{"compound": "V_O in a-Ga-Sn-Zn-O (Ga:Sn:Zn = 1:2:4)", "system": "per-site values, averaged", "method": "hybrid DFT (HSE06)", "remark": "a learned potential made the glass; not checked against measurements; the RPA puts such levels lower in energy; some of its traps are shallow in r2SCAN, and may ionise in a larger cell", "transition level below conduction band (+2/0) [eV]": -0.02, "transition level below conduction band (+2/0, after any downhill hop at each charge) [eV]": -0.03, "transition level below conduction band (+2/0, with both charges kept at one site) [eV]": 0.19}
{"compound": "ordered Ge0.25Si0.75", "space_group": "P-4m2, No. 115", "system": "Co at the Si position, chemically ordered alloy, 1c position with a first shell of 4 Si at a mean radius of 2.36 Å", "method": "DD-RSH-CAM", "remark": "less sure for a partly filled d or f shell; a charge may not be stable; this method missed its lab check", "transition level below conduction band (-1/-2) [eV]": 0.23}